Calculated properties

With r²SCAN, averaged at 300 K, over all directions, we obtain for rhombohedral MgTiN₂ (No. 166) a mean hole mass of 0.49 mₑ.

Calculations on the (101) surface of monoclinic Hf₂Ti₃Si₄ (No. 14) with DFT-r2SCAN yield a work function of 3.9 eV.

Calculations on the (11-3) surface of monoclinic SrCaCrNbO₆ (No. 7) with DFT-PBEsol yield a surface energy of 1.4 J/m2.

Calculations on a F interstitial defect in moganite (silica) with r²SCAN, against HSE06's band edges yield a defect's deepest level, from the nearer band edge of 3.36 eV and a defect's acceptor level, above the valence-band top of 3.36 eV.

With DFT-r2SCAN, we obtain for rhombohedral Mn₃MoSe₆ (No. 148) a shear modulus of 30 GPa and a Young's modulus of 77 GPa.

With r²SCAN+rVV10, we obtain for orthorhombic arsenic dioxide (No. 62) a density of 4.24 g/cm³, an energy above competing phases of 41 meV/atom and a cohesive energy of 4.16 eV/atom.

Calculations on the (100) surface of orthorhombic Hf₃O₃N₂ (No. 63) with DFT-r2SCAN yield a surface energy of 1.3 J/m2.

Calculations on Ho2WO6 (P2/c) with DFT-HSE06 (remark: 4f levels left out) yield a calculated least direct gap of 4.84 eV.

With r²SCAN+rVV10, we obtain for the (100) surface of Si4TeS (P21/m) a work function of 4.3 eV.

With DFT-r2SCAN, we obtain for tetragonal Sc₅Si₄ (No. 92) a bulk modulus of 96 GPa.

Calculations on orthorhombic Ba₂GeS₄ (No. 62) with DFT-r2SCAN yield a formation energy of -1.7 eV/atom.

Calculations on chalcopyrite CuGaTe2 (I-42d) with DFT-r2SCAN yield a shear modulus of 28 GPa and a Young's modulus of 72 GPa. As measured, it has a Young's modulus of 60.4 GPa (chalcopyrite, ultrasound).

Calculations on HgGa4As4S (R3m) with DFT-r2SCAN yield a shear modulus of 40 GPa and a Young's modulus of 101 GPa.

With r²SCAN+rVV10, we obtain for tetragonal Cs₄Mg₃Cl₁₀ (No. 139) a shear modulus of 12 GPa and a Young's modulus of 32 GPa.

With DFT-PBEsol, we obtain for tetragonal Pd₆SnSb (No. 123) a formation energy of -0.5 eV/atom.

Calculations on the (001) surface of tetragonal Li₃Ce₄O₄S₄ (No. 121) with DFT-r2SCAN yield an ionization potential of 2.0 eV.

Calculations on orthorhombic SrAu₁₀Zn₂ (No. 69) with DFT-r2SCAN yield a formation energy of -0.3 eV/atom.

Calculations on the (001) surface of monoclinic SrSn(PO₄)₂ (No. 12) (another cut) with r²SCAN+rVV10 (remark: may be polar) yield a surface energy of 2.8 J/m2.

Calculations on rhombohedral LuSc₁₅W₁₆N₄₈ (No. 146) with r²SCANh yield a calculated band gap with spin-orbit coupling of 2.32 eV, a density of 8.03 g/cm³ and an energy above competing phases of 61 meV/atom.

Calculations on orthorhombic GeTeCl₂ (No. 52) with r²SCAN+rVV10 yield a formation energy of -0.7 eV/atom.

Calculations on 2H-niobium diselenide (No. 194) with r²SCAN+rVV10 yield a shear modulus of 27 GPa and a Young's modulus of 68 GPa.

Calculations on 2H-lanthanum dibromide with r²SCAN+rVV10 yield a barrier to sliding of 1.23 meV/Å².

Calculations on the (31-2) surface of monoclinic Ti₃Ta₂C₄ (No. 12) with PET-MAD, on structures that it relaxed and DFT didn't (remark: on (31−2), next to Ta and Ti) yield a barrier to splitting adsorbed CO by a learned potential, which relaxed the structures of 0.98 eV, a transition-state energy for splitting CO by a learned potential, which relaxed the structures of -2.03 eV and an energy of CO's fragments side by side by a learned potential, which relaxed the structures of -2.04 eV.

With DFT-r2SCAN, we obtain for tetragonal SrCdO₂ (No. 123) a formation energy of -2.1 eV/atom.